We ran r2SCAN meta-GGA on SnGe3Te4 (Pm-3m) (remark: doubtful: the cell and its end members may not have kept one structure) and found that its enthalpy of mixing ΔH_mix from the Fm-3m end members SnTe and GeTe is 22.19 meV/atom.